Computed values

* dehydrated a-SiO$_{2}$ surface carrying free OH groups (1.4 per nm²) alongside strained, exposed Si atoms, N atom (bonded to C and N) of intact adsorbed 1,2,4-triazole, adsorbed at an areal density of 0.69/nm²: r2SCAN ΔSCF on r2SCAN+rVV10 geometries (remark: not checked against measurements; one small patch, and a learned potential made the glass; the surface is metastable, as it has a lower form; less sure, as electrons probably drifted into a level that the hole pulls down) core-level N 1s binding-energy shift (relative to N bonded to C and N in gaseous triazole) 1.47 eV, final-state (screening) part of the N 1s shift (relative to N bonded to C and N in gaseous triazole) -0.77 eV
* amorphous Si$_{3}$N$_{4}$ with areal densities of 4.3 × 10¹⁴ NH$_{2}$/cm² and 4.3 × 10¹⁴ NH/cm², N atom (bonded to 2 C and Sn, and to Si of the surface) of intact adsorbed Sn(NMe2)4, adsorbed at an areal density of 0.86/nm²: r2SCAN ΔSCF on r2SCAN+rVV10 geometries (remark: not checked against measurements; one small patch, and a learned potential made the glass; the surface is metastable, as it has a lower form; partly dissociated, with a bond stretched by over 18%; a bond of the surface opens) XPS chemical shift of N 1s relative to nitrogen bonded to 2 C and Sn in gaseous tetrakis(dimethylamino)tin 0.23 eV, N 1s BE shift (initial-state only, vs. N bound to 2 C and Sn in TDMASn gas) 1.35 eV, final-state (screening) part of the N 1s shift (relative to N bonded to 2 C and Sn in gaseous Sn(NMe2)4) -1.12 eV
* fluorinated monoclinic HfO2(-111), with 18.3 F per nm², N atom (bonded to 2 H and C, and to Hf of the surface; donating 2 H bonds to F) of intact adsorbed aniline, coverage 0.76 per nm²: r2SCAN ΔSCF on r2SCAN+rVV10 geometries (remark: not checked against measurements; the surface is metastable, as it has a lower form; a bond of the surface opens) N 1s photoemission binding-energy shift ΔE$_{b}$ from the N site bonded to 2 H and C in an isolated aniline molecule 1.56 eV, initial-state part of the N 1s shift (relative to N bonded to 2 H and C in gaseous aniline) 3.00 eV, final-state (screening) part of the N 1s shift (relative to N bonded to 2 H and C in gaseous aniline) -1.44 eV